First-principles data

ClNaO2 (C2/c), Br substituting for Cl, substituted fraction x = 1/6 by r2SCAN → ΔE_sub 0.17 eV
In2Si2O7 (C2/m), Ti substituting for In, 1 in 8 by PBEsol → ΔE_sub -2.74 eV
cubic perovskite Br3CsYb, I substituting for Br, substituted fraction x = 1/24 by PET-OMat-S+D3(BJ) (machine-learned potential) → ΔE_sub 0.69 eV
Al3As8In5 (Cm), Fe substituting for Al (site 2 of 3), substituted fraction x = 1/6 by PBEsol (remark: doubtful) → ΔE_sub 2.21 eV
Al4Ca2IrPt3 (C222), Ga substituting for Al (site 1 of 3), substituted fraction x = 1/12 by r2SCAN → ΔE_sub 0.40 eV
Sr2ZnSb2 (Ibam), Ge substituting for Sb, 1 in 12 by optB88-vdW (remark: doubtful: it includes the strain energy of another functional's geometry) → ΔE_sub 1.25 eV
Ni3InSnSe2 (R-3m), Te substituting for Se, 1 in 8 by LAK (remark: doubtful: it includes the strain energy of another functional's geometry) → ΔE_sub 0.87 eV
AgAlO2 (P63/mmc), W substituting for Ag, 1 in 8 by HSE06 (remark: doubtful: it includes the strain energy of another functional's geometry) → ΔE_sub 3.29 eV
6H-ZnS (P63mc), Si substituting for S (site 1 of 3), 1 in 24 by PBEsol → ΔE_sub 4.34 eV
MAX-phase CGaV2, Nb substituting for Ga, substituted fraction x = 1/8 by LDA (remark: doubtful: it includes the strain energy of another functional's geometry) → ΔE_sub 1.02 eV
Ba2InSr (P1), La substituting for Ba (11-fold site), substituted fraction x = 1/16 by PET-MAD-S 1.6 (machine-learned potential) → ΔE_sub 0.21 eV
InGa4AlSb6 (Pm), Ge substituting for Al, 1 in 4 by r2SCAN (remark: doubtful) → ΔE_sub 1.19 eV
BaO8S2V (R-3), W substituting for vanadium, substituted fraction x = 1/4 by HSE06 (remark: doubtful: it includes the strain energy of another functional's geometry) → ΔE_sub 7.24 eV
Sn5Sr3 (Cmcm), Ga substituting for Sn (11-fold site), substituted fraction x = 1/20 by PET-OMAD-S (machine-learned potential) → ΔE_sub 0.21 eV
Pd12ScZr3 (P4/mmm), In substituting for Pd (site 4 of 5), substituted fraction x = 1/24 by PBEsol → ΔE_sub 1.73 eV
O6SrTa3 (R3m), K substituting for Sr, substituted fraction x = 1/5 by PBEsol → ΔE_sub 0.52 eV